First-principles data

| compound | space group | case | method | result |
|---|---|---|---|---|
| Ba2F4O3W | Cc | absolute temperature 300 K | r2SCAN | lattice thermal conductivity within one 100 nm grain (a) 1.1 W/(m K); lattice thermal conductivity within one 100 nm grain (b) 0.89 W/(m K); lattice thermal conductivity within one 100 nm grain (c) 1.7 W/(m K) |
| Sr(OH)Br | C2/m | - | r2SCAN | formation energy -2.20 eV per atom |